DFT results

Within DFT (PBE), Ba2NdBiO6 in C2/m is found to have a formation energy from the elements of -2.34 eV/atom.

GaTlSb2O8 in Imm2, no. 44 was studied in r2SCAN+rVV10, where its formation energy from the elements equals -1.52 eV/atom.